Calculated properties

Calculations on Ba2AcN2I (No. 7) with DFT (r2SCAN) yield a mean atomic volume of 27.9 Å^3/atom.